First-principles data

| compound | symmetry | method | mean atomic volume [Å³ per atom] |
|---|---|---|---|
| Hf$_2$MnSrO$_6$ | Pmn2$_1$ | r2SCAN+U | 12.7 |